Calculated properties

## orthorhombic silicon carbodiimide nitride (Si₂CN₄) (Aea2), Pd substituting for C
r2SCAN meta-GGA results
remark: this charge state isn't settled
distance between Pd and its nearest neighbor N in the -4 charge state: 2.06 Å
off-center displacement of Pd (charge state -4): 0.72 Å